crystal & symmetry & case & functional & result \\
\hline
AuPdCoFe & Pmmm, no. 47 & - & EAM (force field) & lowest optical phonon at the zone centre (negative if imaginary) 108.4 cm⁻¹ \\
wurtzite CdSe & P6_3mc, no. 186 & [0001] axis strained by +3%, remaining dimensions unchanged & PET-OMAD-S+D3(BJ) (machine-learned potential) & lowest optical phonon at the zone centre (negative if imaginary) 32.97 cm⁻¹ \\
ScLiO2 & P-6m2, no. 187 & - & DFT-PBE & lowest optical phonon at the zone centre (negative if imaginary) 255.0 cm⁻¹; mean electronic relative permittivity 3.941; long-wavelength refractive index (mean over directions) 1.985; birefringence (extraordinary less ordinary index) 0.240 \\
CoYO3 & R-3c, no. 167 & - & PET-OMat-S (machine-learned potential) & lowest optical phonon at the zone centre (negative if imaginary) -32.33 cm⁻¹ \\
ZnCrSe2 & P3m1, no. 156 & - & PET-OMat-S (machine-learned potential) & lowest optical phonon at the zone centre (negative if imaginary) 44.61 cm⁻¹ \\
ordered InP0.25As0.75 & Amm2, no. 38 & - & DFT-PBE & lowest optical phonon at the zone centre (negative if imaginary) 44.29 cm⁻¹ \\
Zr2NO & R-3m, no. 166 & - & SevenNet-0 (machine-learned potential) & lowest optical phonon at the zone centre (negative if imaginary) 128.1 cm⁻¹ \\
Os & P6_3/mmc, no. 194 & [11-20] axis strained by +2%, remaining dimensions unchanged & PET-OMat-S (machine-learned potential) & lowest optical phonon at the zone centre (negative if imaginary) 156.8 cm⁻¹ \\
AgSr2O6I & Fm-3m, no. 225 & - & DFT-PBE & lowest optical phonon at the zone centre (negative if imaginary) -177.8 cm⁻¹ \\
K2PdC2 & P-3m1 & +1.2% uniaxial strain along [0001] & vdW-DF-cx & lowest optical phonon at the zone centre (negative if imaginary) 54.84 cm⁻¹ \\
CaF2-type CoSi2 & - & [111] axis strained by +1%, remaining dimensions unchanged & DFT-PBEsol & lowest optical phonon at the zone centre (negative if imaginary) 331.4 cm⁻¹ \\
GdKSeTe & R3m, no. 160 & - & MACE-MPA-0+D3(BJ) (machine-learned potential) & lowest optical phonon at the zone centre (negative if imaginary) 92.31 cm⁻¹ \\
Li2O & Fm-3m, no. 225 & under biaxial strain of +2.4% in the (110) plane & WC & lowest optical phonon at the zone centre (negative if imaginary) 383.1 cm⁻¹ \\
LaH2F & P6/mmm, no. 191 & uniaxially strained by +1% along [11-20] & DFT-PBEsol & lowest optical phonon at the zone centre (negative if imaginary) 46.52 cm⁻¹; mean electronic relative permittivity 3.986 \\
Ru3O8 & Cmmm, no. 65 & - & MACE-MPA-0 (machine-learned potential) & lowest optical phonon at the zone centre (negative if imaginary) 77.29 cm⁻¹ \\
Mg5ZnO6 & P2/m & -2.4% uniaxial strain along [001] & DFT-PBE & lowest optical phonon at the zone centre (negative if imaginary) 145.5 cm⁻¹; mean electronic relative permittivity 3.433; long-wavelength refractive index (mean over directions) 1.853 \\
ordered Ga0.5Al0.5Bi & P-4m2, no. 115 & uniaxially strained by +1% along [001] & DFT (LDA) & lowest optical phonon at the zone centre (negative if imaginary) 36.67 cm⁻¹ \\
PbSnGe2 & R3m, no. 160 & - & MACE-MPA-0 (machine-learned potential) & lowest optical phonon at the zone centre (negative if imaginary) 29.50 cm⁻¹ \\
TiZrSr2O6 & Fm-3m, no. 225 & - & rigid-ion Morse (force field) & lowest optical phonon at the zone centre (negative if imaginary) -74.22 cm⁻¹ \\
Ba2ZrTiO6 & Fm-3m & -2% biaxial strain in the (001) plane & DFT-PBEsol & lowest optical phonon at the zone centre (negative if imaginary) -44.27 cm⁻¹ \\
Al3CuPt4 & P3m1, no. 156 & - & MACE-MPA-0 (machine-learned potential) & lowest optical phonon at the zone centre (negative if imaginary) 39.54 cm⁻¹ \\
Ba2Ni2OS2F2 & I4/mmm & - & PET-OMat-S (machine-learned potential) & lowest optical phonon at the zone centre (negative if imaginary) 78.98 cm⁻¹ \\
ZnHgSeTe & P3m1, no. 156 & - & WC & lowest optical phonon at the zone centre (negative if imaginary) 23.58 cm⁻¹ \\
GaInY2N4 & P4/mmm & - & PET-MAD-S 1.6 (machine-learned potential) & lowest optical phonon at the zone centre (negative if imaginary) -230.5 cm⁻¹ \\